First-principles data

Q: What does vdW-DF2 give for Cr(CO)6 on an initially clean (010) face of NiSi, orthorhombic Pnma cell, shortest axis b (molecularly adsorbed at 0.89 per nm²) (remark: not checked against measurements; the thin slab distorts; the surface is metastable, as it has a lower form; at best metastable, as a reacted form is lower in r2SCAN+rVV10)?
A: The electronic adsorption energy ΔE_ads, exothermic negative is -0.22 eV.

Q: What does rev-vdW-DF2 on r²SCAN+rVV10 geometries give for the reaction Si-H + HCl → Si-Cl + H2 of one molecule with one Si-H bond in hydrogenated amorphous silicon carbide (SiC:H) with 42% H (modelled as Si40C44H60) (at one 1.49 Å bond picked for a low transition state and for a low product, with the attacked Si bonded to 1 H and 3 C, and the leaving H to 1 Si) (remark: the same calculation in r2SCAN+rVV10 missed its lab check on reaction energies; the glass is a bond-switching model)?
A: The overall reaction energy from the separated molecule and glass to the reacted glass and gaseous by-product (negative if exothermic) is -1.09 eV.

Task: estimate the dielectric-dependent range-separated hybrid r²SCAN result for O on S's site in free-standing monolayer SnS (puckered).
Answer: charge state with the lowest formation energy at midgap E_F 0.00 e and single stable charge state 0.00 e

Task: estimate the GGA-PBEsol result for the magnesium–vacancy pair moving on the gallium sublattice in wurtzite GaN (path: the lowest for long-range travel within one plane, charge -4) (remark: the pair may not be bound; not checked against measurements).
Answer: migration barrier E_m 2.05 eV